First-principles data

crystal & space group & system & functional & remark & result \\
\hline
2H-MoS2 & P63/mmc & C on S's site next to Cl on S's site, 2H polytype, at the measured lattice, charge +1, atom: Mo with 1 C at 2.01 Å, 4 S at 2.40 to 2.41 Å and 1 Cl at 2.52 Å, 2.0 Å from the defect & r²SCAN ΔSCF & such values missed their lab check, which had only other elements & Mo 3d binding energy shift with respect to the pristine bulk 0.37 eV; initial-state component of the molybdenum 3d XPS chemical shift, referenced to the defect-free host 0.38 eV; final-state term of the Mo 3d CLS (referenced to the defect-free bulk) -0.01 eV \\
amorphous SiO2 on monolayer MoS2 & - & Mo atom (bonded to 5 S at 2.35 to 2.39 Å; 4.1 Å from the defect's centre; 3.0 Å into the monolayer MoS2 from the other interface) at an S vacancy with added 2 F (charge -1; spin moment 1 μB; 0.7 Å into the monolayer MoS2 from the interface) in a stack & PBEsol ΔSCF on HSE06+D3(BJ) geometries & atoms' shifts narrowly missed their lab check; one small model of the interface; the mean of any spin-split line; includes a wider rearrangement of the stack; atoms move off their sites & ΔBE Mo 3d vs. the mean reference line in pristine monolayer MoS$_2$ -0.70 eV \\